DFT (PBEsol) run on SrYAuS3 (C2/m) finished: Voigt–Reuss–Hill shear modulus = 32.63 GPa, Young's modulus E in the Hill approximation = 84.16 GPa, energy per atom referenced to the P21/m structure = 27.78 meV atom⁻¹, Hill-averaged Poisson ratio = 0.290, longitudinal sound speed in the polycrystalline material = 4.349 km s⁻¹, transverse wave speed c_T in a polycrystalline solid = 2.366 km s⁻¹
DFT-LDA run on AgCuF3 (silver copper fluoride) (Pm-3m, No. 221) finished: mean density of states in a window of roughly ±0.2 eV centred on E_F = 0.324 states/eV per atom
DFT (PBEsol) run on MnPtSi2 (manganese platinum silicide) (P21, No. 4), ferromagnetic order finished: atomic volume = 13 Å^3/atom
DFT (PBEsol) run on zinc blende BeTe, under uniaxial strain of +2.4% in the [110] direction finished: directional harmonic mean hole mass ⟨1/m_h*⟩⁻¹ = 0.279 mₑ, strain energy per atom = 3.751 meV atom⁻¹, uniaxial normal stress (compression negative) = 2.357 GPa